Q: What does r2SCAN shifted to the HSE06 gap give for VSr2N3 [Cmcm]?
A: The theoretical absorption threshold measured from the band-gap energy is 0.12 eV, the direct-transition absorption onset at α = 10 × 10⁴ cm⁻¹ is 2.74 eV, the α_dir(589 nm) is 9.4 per μm and the ideal solar conversion efficiency of a 0.5 micron thick PV cell without phonon-assisted absorption is 22.4 %.

Q: What does r2SCAN+rVV10 shifted to the HSE06 gap give for InBa3As3 [Pnma]?
A: The theoretical absorption threshold measured from the band-gap energy is 0.22 eV, the direct-transition absorption onset at α = 10 × 10⁴ cm⁻¹ is 2.17 eV, the α_dir(589 nm) is 8.2 per μm and the ideal solar conversion efficiency of a 0.5 micron thick PV cell without phonon-assisted absorption is 26.0 %.

Q: What does r2SCAN+rVV10 shifted to the HSE06 gap give for HfTlRbS3 [P21/m]?
A: The theoretical absorption threshold measured from the band-gap energy is 0.28 eV, the direct-transition absorption onset at α = 10 × 10⁴ cm⁻¹ is 3.05 eV, the α_dir(589 nm) is 0.086 per μm and the ideal solar conversion efficiency of a 0.5 micron thick PV cell without phonon-assisted absorption is 14.1 %.

Task: estimate the r2SCAN+rVV10 shifted to the HSE06 gap result for SbTeAt [C2/m].
Answer: theoretical absorption threshold measured from the band-gap energy 0.28 eV, direct-transition absorption onset at α = 10 × 10⁴ cm⁻¹ 1.64 eV, α_dir(589 nm) 28 per μm and ideal solar conversion efficiency of a 0.5 micron thick PV cell without phonon-assisted absorption 24.8 %

Task: estimate the r2SCAN shifted to the HSE06 gap result for PuRhCdO6 [P-31c].
Answer: theoretical absorption threshold measured from the band-gap energy 0.10 eV, direct-transition absorption onset at α = 10 × 10⁴ cm⁻¹ 1.82 eV, α_dir(589 nm) 16 per μm and ideal solar conversion efficiency of a 0.5 micron thick PV cell without phonon-assisted absorption 25.5 %

Task: estimate the r2SCAN shifted to the HSE06 gap result for wurtzite-stannite HgCu2SiSe4.
Answer: theoretical absorption threshold measured from the band-gap energy 0.07 eV, direct-transition absorption onset at α = 10 × 10⁴ cm⁻¹ 2.08 eV, α_dir(589 nm) 10 per μm and ideal solar conversion efficiency of a 0.5 micron thick PV cell without phonon-assisted absorption 30.2 %

Task: estimate the r2SCAN+rVV10 shifted to the HSE06 gap result for Ba2Cd2O2TeS [P3m1].
Answer: theoretical absorption threshold measured from the band-gap energy 1.26 eV, direct-transition absorption onset at α = 10 × 10⁴ cm⁻¹ 3.15 eV, α_dir(589 nm) 0.18 per μm and ideal solar conversion efficiency of a 0.5 micron thick PV cell without phonon-assisted absorption 9.3 %

Q: What does r2SCAN+U shifted to the HSE06 gap give for iron monouranate [Pca21]?
A: The theoretical absorption threshold measured from the band-gap energy is 0.03 eV, the direct-transition absorption onset at α = 10 × 10⁴ cm⁻¹ is 2.74 eV, the α_dir(589 nm) is 6.4 per μm and the ideal solar conversion efficiency of a 0.5 micron thick PV cell without phonon-assisted absorption is 29.6 %.

Q: What does r2SCAN+rVV10 shifted to the HSE06 gap give for RhAt3 [C2/m]?
A: The theoretical absorption threshold measured from the band-gap energy is 0.24 eV, the direct-transition absorption onset at α = 10 × 10⁴ cm⁻¹ is 1.65 eV, the α_dir(589 nm) is 34 per μm and the ideal solar conversion efficiency of a 0.5 micron thick PV cell without phonon-assisted absorption is 25.3 %.

Task: estimate the r2SCAN+rVV10 shifted to the HSE06 gap result for Rb3LiPa3S8 [R-3m].
Answer: theoretical absorption threshold measured from the band-gap energy 0.00 eV, direct-transition absorption onset at α = 10 × 10⁴ cm⁻¹ 1.83 eV, α_dir(589 nm) 13 per μm and ideal solar conversion efficiency of a 0.5 micron thick PV cell without phonon-assisted absorption 24.6 %

Task: estimate the r2SCAN+rVV10 shifted to the HSE06 gap result for Ac4SeS5 [Immm].
Answer: theoretical absorption threshold measured from the band-gap energy 0.91 eV, direct-transition absorption onset at α = 10 × 10⁴ cm⁻¹ 4.23 eV, α_dir(589 nm) 0.018 per μm and ideal solar conversion efficiency of a 0.5 micron thick PV cell without phonon-assisted absorption 5.3 %

Q: What does r2SCAN+U shifted to the HSE06 gap give for Mo2Sm2O7 [I41/a] (remark: 4f levels left out)?
A: The theoretical absorption threshold measured from the band-gap energy is 0.52 eV, the direct-transition absorption onset at α = 10 × 10⁴ cm⁻¹ is 2.00 eV, the α_dir(589 nm) is 11 per μm and the ideal solar conversion efficiency of a 0.5 micron thick PV cell without phonon-assisted absorption is 17.4 %.

Task: estimate the r2SCAN+rVV10 shifted to the HSE06 gap result for MoAt3 [P63/mcm].
Answer: theoretical absorption threshold measured from the band-gap energy 0.05 eV, direct-transition absorption onset at α = 10 × 10⁴ cm⁻¹ 2.30 eV, α_dir(589 nm) 0.00 per μm and ideal solar conversion efficiency of a 0.5 micron thick PV cell without phonon-assisted absorption 18.7 %

Q: What does r2SCAN+rVV10 shifted to the HSE06 gap give for AuCl2 [P-1]?
A: The theoretical absorption threshold measured from the band-gap energy is 0.40 eV, the direct-transition absorption onset at α = 10 × 10⁴ cm⁻¹ is 1.84 eV and the ideal solar conversion efficiency of a 0.5 micron thick PV cell without phonon-assisted absorption is 19.7 %.

Q: What does r2SCAN+rVV10 shifted to the HSE06 gap give for UY2Ca3As6 [C2/m]?
A: The theoretical absorption threshold measured from the band-gap energy is 0.03 eV, the direct-transition absorption onset at α = 10 × 10⁴ cm⁻¹ is 1.73 eV, the α_dir(589 nm) is 29 per μm and the ideal solar conversion efficiency of a 0.5 micron thick PV cell without phonon-assisted absorption is 32.1 %.

Q: What does r2SCAN+rVV10 shifted to the HSE06 gap give for GaMnSe3 [C2/m]?
A: The theoretical absorption threshold measured from the band-gap energy is 0.19 eV, the direct-transition absorption onset at α = 10 × 10⁴ cm⁻¹ is 0.76 eV, the α_dir(589 nm) is 23 per μm and the ideal solar conversion efficiency of a 0.5 micron thick PV cell without phonon-assisted absorption is 12.2 %.

Task: estimate the r2SCAN+rVV10 shifted to the HSE06 gap result for Pd3K6Br4Cl8 [Amm2].
Answer: theoretical absorption threshold measured from the band-gap energy 1.12 eV, direct-transition absorption onset at α = 10 × 10⁴ cm⁻¹ 4.22 eV, α_dir(589 nm) 0.00 per μm and ideal solar conversion efficiency of a 0.5 micron thick PV cell without phonon-assisted absorption 1.1 %

Task: estimate the r2SCAN shifted to the HSE06 gap result for Sr2LiGeH [P21/m].
Answer: theoretical absorption threshold measured from the band-gap energy 0.24 eV, direct-transition absorption onset at α = 10 × 10⁴ cm⁻¹ 1.57 eV, α_dir(589 nm) 38 per μm and ideal solar conversion efficiency of a 0.5 micron thick PV cell without phonon-assisted absorption 26.2 %

Q: What does r2SCAN shifted to the HSE06 gap give for PuYRb2O4 [P2/m]?
A: The theoretical absorption threshold measured from the band-gap energy is 0.16 eV, the direct-transition absorption onset at α = 10 × 10⁴ cm⁻¹ is 3.66 eV, the α_dir(589 nm) is 0.00 per μm and the ideal solar conversion efficiency of a 0.5 micron thick PV cell without phonon-assisted absorption is 13.9 %.

Q: What does r2SCAN+rVV10 shifted to the HSE06 gap give for C24H16Au2N8Pt [P-1]?
A: The theoretical absorption threshold measured from the band-gap energy is 0.11 eV, the direct-transition absorption onset at α = 10 × 10⁴ cm⁻¹ is 3.77 eV, the α_dir(589 nm) is 0.00 per μm and the ideal solar conversion efficiency of a 0.5 micron thick PV cell without phonon-assisted absorption is 6.5 %.

Q: What does r2SCAN+rVV10 shifted to the HSE06 gap give for Y3ErNa4Se8 [R-3m] (remark: 4f levels left out)?
A: The theoretical absorption threshold measured from the band-gap energy is 0.97 eV, the direct-transition absorption onset at α = 10 × 10⁴ cm⁻¹ is 3.70 eV, the α_dir(589 nm) is 0.00 per μm and the ideal solar conversion efficiency of a 0.5 micron thick PV cell without phonon-assisted absorption is 0.6 %.

Q: What does r2SCAN shifted to the HSE06 gap give for Co2VNbSi2 [Pm]?
A: The theoretical absorption threshold measured from the band-gap energy is 0.46 eV, the direct-transition absorption onset at α = 10 × 10⁴ cm⁻¹ is 2.25 eV, the α_dir(589 nm) is 4.2 per μm and the ideal solar conversion efficiency of a 0.5 micron thick PV cell without phonon-assisted absorption is 18.9 %.

Task: estimate the r2SCAN shifted to the HSE06 gap result for Y2PoO2 [I4/mmm].
Answer: theoretical absorption threshold measured from the band-gap energy 1.16 eV, direct-transition absorption onset at α = 10 × 10⁴ cm⁻¹ 2.55 eV, α_dir(589 nm) 0.00 per μm and ideal solar conversion efficiency of a 0.5 micron thick PV cell without phonon-assisted absorption 6.2 %

Task: estimate the r2SCAN shifted to the HSE06 gap+SOC result for Bi2Ni2TiMg [I-42d].
Answer: theoretical absorption threshold measured from the band-gap energy 0.27 eV, direct-transition absorption onset at α = 10 × 10⁴ cm⁻¹ 0.91 eV, α_dir(589 nm) 52 per μm and ideal solar conversion efficiency of a 0.5 micron thick PV cell without phonon-assisted absorption 10.4 %